First-principles data

## amorphous InGaZnO4 quenched at 3 K/ps, O atom (neighbours Ga at 1.85 Å (which has 3 O), Ga at 1.93 Å (4 O), Ga at 1.94 Å (4 O); 3.0 Å from the defect) at an O vacancy (charge +1; the missing O was bonded to 1 In and 2 Ga; nearest metals Ga at 1.8 Å, Ga at 2.0 Å, In at 2.5 Å, In at 3.2 Å and Ga at 3.7 Å)
LAK on r2SCAN geometries results
remark: a learned potential made the glass; this form is never the stable one in HSE06
s-channel spin population in the atom's projector augmented-wave sphere: 0.005 electrons
np↑ − np↓ within the atomic PAW sphere: 0.050 electrons

## amorphous 1:3:6 indium-gallium-zinc oxide, Ga atom (neighbours O at 1.79, 1.84 and 1.87 Å; nearest metal Ga at 2.62 Å; 2.55 Å from the defect) with the most spin in its sphere at an O vacancy (charge +1; the missing O was bonded to 1 Ga and 3 Zn; nearest metals Zn at 2.1 Å, Zn at 2.2 Å, Zn at 2.5 Å, Ga at 2.5 Å and Ga at 3.1 Å)
HSE06 on r2SCAN geometries results
remark: a learned potential made the glass; this form is never the stable one in HSE06
s-channel spin population in the atom's projector augmented-wave sphere: 0.057 electrons
np↑ − np↓ within the atomic PAW sphere: 0.109 electrons
d-orbital spin population in the atom's PAW sphere: 0.021 electrons

## amorphous In-Ga-Zn oxide (In:Ga:Zn = 2:1:2), In atom (neighbours O at 2.09, 2.12, 2.13, 2.21, 2.23 and 2.46 Å; nearest metal Zn at 2.88 Å; 5.36 Å from the defect) at an O vacancy holding one H (charge 0; as H on metal; the missing O was bonded to 2 In and 1 Ga; nearest metals Ga at 1.6 Å, In at 1.8 Å, In at 3.2 Å, Ga at 3.2 Å and Zn at 3.5 Å)
r²SCAN results
remark: a learned potential made the glass; this form is never the stable one in HSE06
s-channel spin population in the atom's projector augmented-wave sphere: 0.002 electrons
np↑ − np↓ within the atomic PAW sphere: 0.001 electrons
d-orbital spin population in the atom's PAW sphere: 0.001 electrons

## amorphous 1:1:2 indium-gallium-zinc oxide, Zn atom (neighbours O at 1.84, 1.85 and 2.01 Å; nearest metal In at 2.95 Å; 2.48 Å from the defect) at an O vacancy (charge +1; the missing O was bonded to 1 In, 1 Ga and 2 Zn; nearest metals In at 1.6 Å, Zn at 2.3 Å, Zn at 2.5 Å, Ga at 2.7 Å and Zn at 3.5 Å)
HSE06 on r2SCAN geometries results
remark: a learned potential made the glass; this form is never the stable one in HSE06
s-channel spin population in the atom's projector augmented-wave sphere: -0.004 electrons
np↑ − np↓ within the atomic PAW sphere: 0.012 electrons
d-orbital spin population in the atom's PAW sphere: 0.021 electrons

## amorphous ternary oxide containing gallium and zinc in a mole ratio of 2 to 1, Ga atom (neighbours O at 1.81, 1.82, 1.84 and 1.87 Å; nearest metal Ga at 3.04 Å; 6.08 Å from the defect) at an O vacancy holding one H (charge 0; as H on metal; the missing O was bonded to 3 Ga; nearest metals Ga at 1.5 Å, Ga at 2.0 Å, Ga at 2.7 Å, Zn at 2.8 Å and Zn at 3.4 Å)
LAK on r2SCAN geometries results
remark: a learned potential made the glass; this form is never the stable one in HSE06
s-channel spin population in the atom's projector augmented-wave sphere: 0.004 electrons
np↑ − np↓ within the atomic PAW sphere: 0.003 electrons
d-orbital spin population in the atom's PAW sphere: 0.001 electrons

## amorphous ternary oxide containing indium and gallium in a mole ratio of 3 to 1, In atom (neighbours O at 2.07, 2.12, 2.17, 2.27 and 2.30 Å; nearest metal Ga at 3.10 Å; 4.79 Å from the defect) at an O vacancy (charge +1; the missing O was bonded to 2 In and 1 Ga; nearest metals Ga at 1.8 Å, In at 2.5 Å, In at 2.6 Å, Ga at 2.9 Å and In at 3.6 Å)
LAK on r2SCAN geometries results
remark: a learned potential made the glass; it may ionize in a larger cell; this form is never the stable one in HSE06
s-channel spin population in the atom's projector augmented-wave sphere: 0.001 electrons
np↑ − np↓ within the atomic PAW sphere: 0.000 electrons
d-orbital spin population in the atom's PAW sphere: 0.001 electrons

## amorphous 3:1:1 indium-gallium-zinc oxide, O atom (neighbours In at 2.11 Å (which has 5 O), In at 2.13 Å (6 O), In at 2.26 Å (7 O), In at 2.31 Å (6 O); 2.81 Å from the defect) at an O vacancy (charge +1; the missing O was bonded to 3 In; nearest metals In at 2.0 Å, In at 2.1 Å, In at 2.3 Å, In at 3.3 Å and Ga at 3.6 Å)
LAK on r2SCAN geometries results
remark: a learned potential made the glass; it may ionize in a larger cell; this form is never the stable one in HSE06
s-channel spin population in the atom's projector augmented-wave sphere: 0.004 electrons
np↑ − np↓ within the atomic PAW sphere: 0.028 electrons

## amorphous ternary oxide containing indium and zinc in a mole ratio of 1 to 1, Zn atom (neighbours O at 1.92, 1.98, 1.98 and 2.02 Å; nearest metal Zn at 3.06 Å; 4.19 Å from the defect) at interstitial H (charge 0; as H on metal; nearest metals Zn at 1.7 Å, In at 2.1 Å, In at 2.4 Å, In at 3.0 Å and In at 3.3 Å)
HSE06 on r2SCAN geometries results
remark: a learned potential made the glass; the structure isn't a minimum in HSE06; this form is never the stable one in HSE06
s-channel spin population in the atom's projector augmented-wave sphere: -0.002 electrons
np↑ − np↓ within the atomic PAW sphere: 0.001 electrons
d-orbital spin population in the atom's PAW sphere: 0.006 electrons

## amorphous 1:3:2 indium-gallium-zinc oxide, O atom (neighbours Ga at 1.90 Å (which has 4 O), Zn at 2.07 Å (3 O), In at 2.08 Å (6 O), In at 2.42 Å (5 O); 3.24 Å from the defect) at an O vacancy (charge +1; the missing O was bonded to 2 In, 1 Ga and 1 Zn; nearest metals In at 2.1 Å, Zn at 2.2 Å, In at 2.4 Å, Ga at 3.0 Å and Zn at 3.1 Å)
r²SCAN results
remark: a learned potential made the glass; this form is never the stable one in HSE06
s-channel spin population in the atom's projector augmented-wave sphere: 0.009 electrons
np↑ − np↓ within the atomic PAW sphere: 0.046 electrons